## FeIn₁₂Os₃ (Amm2)
WC results
remark: doubtful: it includes the strain energy of another functional's geometry
energy of mixing from OsIn3 and FeIn3 in the P42/mnm structure: 2.882 meV/atom